Computed values

formula & symmetry & case & method & remark & result \\
\hline
(010) orthorhombic K$_3$OCl surface & Pnma, #62 & K termination above O, from the bulk band edges & r2SCAN+rVV10 & - & valence band maximum below the vacuum level 2.51 eV \\
m-HfO$_2$ & - & N-Ta pair (N$_{O}$–Ta$_{Hf}$) & PBE0 & the host may rearrange around N_O–Ta_Hf(+5) & (3+/5+) charge transition level above the VBM 1.28 eV \\
(110) tetragonal In$_2$TeSe$_4$ surface & I4/m, #87 & a half layer of Te termination above Se & r2SCAN+rVV10 & - & specific surface energy 0.36 J m-2 \\
(100) orthorhombic Sm$_2$BaS$_4$ surface & Pnma, #62 & Ba termination above S & r2SCAN+rVV10 & - & specific surface energy 0.79 J m-2 \\
α-CaF$_2$ & - & Y-Y pair (Y$_{Ca}$–Y$_{Ca}$) & HSE & - & total magnetic moment in charge state +2 0 Bohr magnetons \\
monoclinic Ga$_2$O$_3$ & - & vacancy-H pair (V$_{Ga}$–H$_{i}$) & PBE0 & v_Ga–H_i can rearrange into a lower defect & (2-/-) charge transition level above the VBM 2.54 eV \\
RbGe3As3 & Pnma & Se on As's site, site 4c at 0.12 0.25 0.42 & r2SCAN+rVV10 with HSE06 band edges & - & (-/+) charge transition level above the VBM 0.77 eV; (-/+) charge transition level below the CBM 0.45 eV \\
(001) triclinic RbCON$_4$H surface & P$\bar{1}$, #2 & O termination above C & r²SCAN & - & out-of-plane displacement of outer oxygen atoms (positive away from the slab centre) -0.30 Å \\
YGaS3 & Ama2 & Mg on Y's site & r2SCAN+rVV10 with HSE06 band edges & - & (-/0) charge transition level above the VBM 0.70 eV; (-/0) charge transition level below the CBM 2.14 eV \\
SrCaSnN & Cmcm & (150) surface, ending in Sn over SrCa & r²SCAN & - & mean of the two principal surface stresses (tension positive) 0.9 N/m \\
(001) triclinic V$_4$GaCu$_3$O$_{14}$ surface & P1, #1 & Cu termination above O and O & r2SCAN+U & - & E$_{vac}$ − E$_F$ 5.83 eV \\
(100) monoclinic Cu$_4$Gd$_4$Rb$_2$S$_9$ surface & C2/m, #12 & a half layer of S termination above Rb & r²SCAN & - & specific surface energy 0.53 J m-2 \\
yttrium gallium garnet (Ga$_5$Y$_3$O$_{12}$) & - & substitutional N on the O site (N$_{O}$) & r2SCAN with HSE06 band edges & further charges may be stable & zero-phonon line (ZPL) for electron capture at q = 0 2.80 eV; relaxation energy E$_{rel}$ (electron capture, initial charge 0) 1.07 eV; average phonon energy ⟨ħω⟩ for electron trapping at a defect of charge 0 55 meV; lower bound to the Huang-Rhys S factor for electron capture at a centre in charge state 0 19.6; classical electron capture barrier for charge state 0 0.70 eV; free-to-bound emission peak (radiative electron capture, initial q = 0) 1.73 eV \\
MoSb2S & C2/m & (001) surface, ending in Sb over Sb and Mo & r²SCAN & - & E$_{vac}$ − E$_F$ 4.57 eV \\
La2AgF8 & C2/m & (110) surface, ending in F over LaF, from the bulk band edges & HSE & - & EA 5.50 eV \\
(201) cubic La$_2$O$_3$ surface & - & O (out of 3 O) termination above La, La, 2 O, 2 O (out of 3 O) and O & r²SCAN & - & specific surface energy 1.18 J m-2 \\
orthorhombic ordered Mg$_{0.5}$Zn$_{0.5}$Se & Pmc2$_1$, #26 & substitutional Al on the Zn site (Al$_{Zn}$), optimal growth conditions for forming the defect & r2SCAN+rVV10 with HSE06 band edges & - & energy of formation for net charge +1 with the electron chemical potential at the VBM -1.86 eV; energy of formation for net charge 0 with the electron chemical potential at the VBM 1.09 eV; energy of formation for net charge -1 with the electron chemical potential at the VBM 4.37 eV \\
monoclinic NbGa$_4$O$_8$ & C2/m, #12 & - & r²SCAN & - & volume 11.5 Å3/atom \\
(100) monoclinic Ca$_2$TeO$_5$ surface & C2/c, #15 & Ca termination above 2 O, from the bulk band edges & r²SCAN & - & valence band maximum below the vacuum level 4.38 eV \\
β-Si3N4 & P63/m & Al on Si's site next to Hf on Si's site & r²SCAN & some electrons of Al_Si–Hf_Si(-2) may be the host's own & complex binding energy ((Al$_{Si}$-Hf$_{Si}$)′′ from Al$_{Si}$′ + Hf$_{Si}$′, > 0 is attractive) -0.52 eV \\
rhombohedral ZnYPO & R$\bar{3}$m, #166 & O-on-P antisite defect (O$_{P}$) & DD-RSH-CAM & further charges may be stable & (-/+) charge transition level above the VBM 0.36 eV; (-/+) charge transition level below the CBM 1.93 eV; (2-/-) charge transition level above the VBM 2.03 eV; (2-/-) charge transition level below the CBM 0.25 eV; (3-/2-) charge transition level above the VBM 2.07 eV; (3-/2-) charge transition level below the CBM 0.21 eV \\
BaErAgS3 & C2/m & neutral S vacancy, site 2d at 0 0.5 0.5, S-rich & r²SCAN & - & energy of formation 2.45 eV \\
(100) tetragonal Zr$_3$Ge surface & P4$_2$/n, #86 & Zr termination above Ge and Zr & r²SCAN & - & E$_{vac}$ − E$_F$ 3.49 eV \\
triclinic C$_{14}$H$_{28}$Co$_3$N$_6$O$_{20}$P$_4$ & P$\bar{1}$, #2 & neutral O monovacancy (V$_{O}$), 2i site at (0.09, 0.19, 0.85), O-rich conditions & r2SCAN+rVV10 & - & formation energy of the unrelaxed defect 5.26 eV; net moment change 0.0 Bohr magnetons \\